## ordered Hf0.5Zr0.5O2 (Pc), yttrium-for-zirconium substitution, μ_tot(q = +1) = 2 μB, μ_tot(q = 0) = 1 μB
DD-r2SCAN results
remark: the same atoms are lower as another defect
mass-weighted displacement ΔQ between the charge states (+1/0): 2.90 amu^½ Å
largest displacement of an atom between the charge states (+1/0): 0.18 Å